Simulation summary

La2YFe3Si6 (lanthanum yttrium iron silicide) (space group C2/m, monoclinic) by HSE06 hybrid DFT → V/N 17.2 A^3/atom